First-principles data

Calculations on BiClF8 (P-1) with HSE06+D3 yield an enthalpy of formation of -1.35 eV per atom.
Calculations on orthorhombic indium molybdate with r2SCANh yield an enthalpy of formation of -2.02 eV per atom.
Calculations on chalcopyrite copper aluminum sulfide with r2SCAN+rVV10 yield an enthalpy of formation of -0.97 eV per atom.
Calculations on NpPd7 (Fm-3m) with PBEsol yield an enthalpy of formation of -0.23 eV per atom.
With r2SCAN+U, we obtain for Bi2NiO6 (P42/mnm) an enthalpy of formation of -1.06 eV per atom.
Calculations on Bi3ScS6 (R-3) with r2SCAN+rVV10 yield an enthalpy of formation of -0.83 eV per atom.
Calculations on Nb2Te4O13 (P-1) with r²SCAN yield an enthalpy of formation of -1.75 eV per atom.
Calculations on TmZnGe (P63/mmc) with r²SCAN yield an enthalpy of formation of -0.74 eV per atom.
With r²SCAN, we obtain for Ta2PtBe2 (P4/mbm) an enthalpy of formation of -0.57 eV per atom.
Calculations on Cs2KMoF6 (Fm-3m) with r2SCAN+U yield an enthalpy of formation of -3.04 eV per atom.
With r²SCAN, we obtain for CuMg2InS4 (I-42m) an enthalpy of formation of -1.14 eV per atom.
Calculations on CsTm2Cu3Se5 (Cmcm) with r²SCAN yield an enthalpy of formation of -1.31 eV per atom.